Relaxed structures from a DFT study of the gas-phase oxygen transfer IrCl3 + N2O → IrOCl3 + N2

They can include metastable forms and fragments. Learned potentials proposed many of the starting structures.

The products' complex (3 Cl, 1 Ir, 2 N and 1 O atoms, triplet), relaxed in ωB97X-D3(BJ):
7
pbc="F F F"
Ir 0.01 0.033 1.539
Cl 1.714 -0.075 0.053
Cl -1.771 -0.385 0.28
Cl -0.278 2.23 1.696
N -0.264 0.141 -3.134
N -0.234 -0.945 -3.041
O 0.824 -1 2.606

The reactants' complex (3 Cl, 1 Ir, 2 N and 1 O atoms, triplet), relaxed in ωB97X-D3(BJ):
7
pbc="F F F"
Ir 0.584 -0.873 0.15
Cl 2.205 -2.102 0.959
Cl 1.647 1.066 0.45
Cl -0.78 -2.562 -0.268
N -1.366 2.578 -0.129
N -1.213 1.52 -0.412
O -1.077 0.373 -0.749
